## gaseous Ir(iPr-amd)(CO), name: carbonyl(N,N'-diisopropylacetamidinato)iridium
G0W0@ωB97X-D3(BJ)//ωB97X-D3(BJ) results
remark: not checked against measurements
ionization energy of occupied level 25, counted from the highest, degenerate levels grouped: 22.4 eV
ionization energy of occupied level 26, counted from the highest, degenerate levels grouped: 23.7 eV
ionization energy of occupied level 27, counted from the highest, degenerate levels grouped: 23.8 eV
ionization energy of occupied level 28, counted from the highest, degenerate levels grouped: 25.2 eV
ionization energy of occupied level 29, counted from the highest, degenerate levels grouped: 27.1 eV
ionization energy of occupied level 30, counted from the highest, degenerate levels grouped: 29.5 eV

## gaseous Ru(EtCp)(CO)2, name: dicarbonyl(ethylcyclopentadienyl)ruthenium
G0W0@ωB97X-D3(BJ)//ωB97X-D3(BJ) results
remark: not checked against measurements
ionization energy of occupied level 25, counted from the highest, degenerate levels grouped: 18.3 eV
ionization energy of occupied level 26, counted from the highest, degenerate levels grouped: 18.4 eV
ionization energy of occupied level 27, counted from the highest, degenerate levels grouped: 20.7 eV
ionization energy of occupied level 28, counted from the highest, degenerate levels grouped: 22.8 eV
ionization energy of occupied level 29, counted from the highest, degenerate levels grouped: 24.9 eV
ionization energy of occupied level 30, counted from the highest, degenerate levels grouped: 27.4 eV